Calculated properties

| crystal | system | method | remark | k_B T² d ln k_des/dT for molecular desorption at 250 °C [eV] | decadic logarithm of the molecular desorption rate constant in s⁻¹ at 150 °C | decadic logarithm of the molecular desorption rate constant in s⁻¹ at 250 °C | decadic logarithm of the molecular desorption rate constant in s⁻¹ at 350 °C |
|---|---|---|---|---|---|---|---|
| amorphous SiO2 with 4.1 OH per nm² | (cyclopentadienyl)tris(dimethylamido)hafnium adsorbed on a full inhibitor layer of pivalic acid (bound by tBuCOOH + OH* → C5H9O2* + H2O; 2.8 per nm²), 1.45 nm² cell | transition-state theory on optB88-vdW//r2SCAN+rVV10 | not checked against measurements; one patch of a glass that a learned potential made; the slab has a lower form; with estimated vibrations | 1.16 | 5.2 | 7.9 | 9.7 |